DFT results

Within r²SCAN, Ba2ZrTiO6 [Fm-3m] is found to have an E_form of -3.51 eV/atom.
Within GGA-PBEsol, ZnAl [Fd-3m] is found to have an E_form of 0.15 eV/atom.
Within GGA-PBE, Sn2Hg3Se4Te [I4mm] (remark: doubtful: it includes the strain energy of another functional's geometry) is found to have an E_form of -0.25 eV/atom.
SrPd2Sb2 [P4/nmm] was studied in PET-MAD-S 1.6 (machine-learned potential), where its E_form equals -0.83 eV/atom.
Within r²SCAN, VSnPtSe6 [P3m1] (remark: doubtful: it includes the strain energy of another functional's geometry) is found to have an E_form of -0.53 eV/atom.
ZnCrFeO4 [Imma] was studied in PBE+U, where its E_form equals -2.01 eV/atom.
Within GGA-PBE, cubic BaTiO3 [Pm-3m] is found to have an E_form of -3.09 eV/atom. In experiments on BaTiO3 (P4mm), the formation enthalpy is -1659.8 kJ/mol, or -3.4405 eV/atom (298 K).
Within GGA-PBEsol, SrPbP [P-6m2] (remark: doubtful: it includes the strain energy of another functional's geometry) is found to have an E_form of -0.45 eV/atom.
YGaN2 [R-3m] was studied in GGA-PBE (remark: doubtful: it includes the strain energy of another functional's geometry), where its E_form equals -0.76 eV/atom.
Ti4C3N [R-3m] was studied in SCAN (remark: doubtful: it includes the strain energy of another functional's geometry), where its E_form equals -1.30 eV/atom.
GaAl5P5As [Cm] was studied in DFT-LDA (remark: doubtful: it includes the strain energy of another functional's geometry), where its E_form equals -0.54 eV/atom.
Sc5SbSe4Te5 [Cm] was studied in MACE-MPA-0 (machine-learned potential), where its E_form equals -1.23 eV/atom.
Cd4S2SeTe [I-4m2] was studied in GGA-PBE, where its E_form equals -0.40 eV/atom.
Zn6HgTe7 [R3m] was studied in DFT-LDA, where its E_form equals -0.22 eV/atom.
Within r2SCAN+D3(BJ)-ATM, TiVO4 [Pmn21] (remark: doubtful: it includes the strain energy of another functional's geometry) is found to have an E_form of -2.95 eV/atom.
Ga2Sb3P3As2 [Imm2] was studied in GGA-PBE, where its E_form equals -0.02 eV/atom.